crystal & case & functional & ionisation energy [eV] \\
\hline
ordered GeS$_{0.25}$Se$_{0.25}$Te$_{0.5}$ & 2D sheet, biaxial strain ε$_{∥}$ = +1% & LDA & 4.45 \\